{"compound": "Ge3C(11-20) surface", "space_group": "P3m1", "system": "9.1 Å thin film", "method": "DFT-LDA", "remark": "doubtful", "electronic density of states near the Fermi level (within about 0.2 eV) [states/eV per atom]": 0.146}
{"compound": "ordered FeS0.5Se0.5", "space_group": "P4mm", "system": "free-standing 2D crystal, 5 monolayers", "method": "PBE+D3(BJ)", "remark": "doubtful", "mean nearest-neighbor separation [Å]": 2.188, "separation of the outermost nuclei along the surface normal [Å]": 23.04, "mean interlayer distance [Å]": 5.108}
{"compound": "BiSb5Te6", "space_group": "P3m1", "system": "point defect Si_Sb (site 3 of 5), 1 in every 15 substituted", "method": "PET-OMAD-S+D3(BJ) (machine-learned potential)", "substitution energy E_sub [eV]": 0.47}
{"compound": "BaSrScTaO6", "space_group": "F-43m", "method": "DFT (PBE)", "remark": "doubtful", "hole eff. mass (directional harmonic avg.) [m_0]": 1.314}